Computed values

CoCl₂(101̄4), reaction Co* + 2 Cl* + Hhfac(g) → Co vacancy + CoCl(hfac)(g) + HCl(g) at a top Co atom (originally bonded to 5 Cl), 1.49 nm² cell; HSE06-D3(BJ)//r²SCAN+rVV10 (remark: r2SCAN+rVV10 missed its lab check on which materials etch); energy change of the overall reaction per etched atom: 2.76 eV
reaction Ru(PhEt)(chd)* → Ru(cyclo[CH2CHCHCHCHCH])(PhEt)* + H* on Ru(10-15), PhEt: ethylbenzene, chd: 1,3-cyclohexadiene; RPBE//rev-vdW-DF2; apparent activation barrier, referenced to the gas-phase reactant: -1.99 eV
S substituting for Si at the Σ9 (221)[1-10] symmetric tilt grain boundary in fluorite CoSi2, substituting for Si 0.2 Å from the boundary plane, one solute atom per 1.27 nm²; r2SCAN (remark: not checked against measurements); segregation energy E_seg (zero: solute substituting in bulk CoSi₂, negative: bound): -0.81 eV
CH₃CCH on Co(0001); rev-vdW-DF2; nearest surface Co distance from adsorbate C: 1.98 angstrom; intramolecular C–H bond length of the adsorbed species: 1.10 angstrom; length of the longest C-C bond within the adsorbed species: 1.51 angstrom
reaction Hf(N(CH3)2)2N* → Hf(N(CH3)2)N* + N(CH3)2* on Hf/N-terminated HfN(100); optB88-vdW//rev-vdW-DF2 (remark: this method puts whole depositions too far uphill; the program warned about an electronic state); reaction energy for separately adsorbed reactants and products: 1.04 eV
Be/Sn co-substituted wurtzite GaN with cation-site fractions of 16.7% Be and 16.7% Sn, stress-free, one quasi-random Ga32Be8Sn8N48 cell, single domain; r2SCAN (remark: the same calculation in r2SCAN+rVV10 missed its lab check); d33: 3.1 pm/V; d31: -1.5 pm/V; d15: -2.6 pm/V; d33,f (clamped film, along c): 2.26 pm/V
YB₂C₂ (P4/mbm), r2SCAN structure; HSE06; Sharvin conductance per unit area through the (001) plane: 0.545 ×10¹⁵ S/m²; Sharvin conductance per unit area through the (100) plane: 0.498 ×10¹⁵ S/m²; Sharvin conductance per unit area through the (110) plane: 0.502 ×10¹⁵ S/m²; Sharvin conductance per unit area through the (101) plane: 0.507 ×10¹⁵ S/m²; Sharvin conductance per unit area through the (111) plane: 0.511 ×10¹⁵ S/m²
monoclinic HfO₂ (P2₁/c), complex formed by a Zr substitutional on Hf and an O vacancy, on the O site with 4 Hf neighbours at a mean 2.20 Å, net spin 0 μB at charge 0 and 1 μB at charge -1; HSE06 + one-dimensional multiphonon theory (remark: such values missed their lab check badly, and real capture can be far faster); electron capture cross-section σ_n at room temperature via direct multiphonon emission, defect charge q = 0 before capture: 1.1e-14 cm²; electron capture cross-section σ_n at 150 K via direct multiphonon emission, defect charge q = 0 before capture: 1.7e-14 cm²; electron capture cross-section σ_n at 450 K via direct multiphonon emission, defect charge q = 0 before capture: 8.1e-15 cm²; direct multiphonon electron capture coefficient at room temperature for the defect in charge state 0: 1e-07 cm³/s; local Arrhenius activation energy of the electron-capture cross-section σ_n at about 300 K, trap charge 0 before capture: -0.02 eV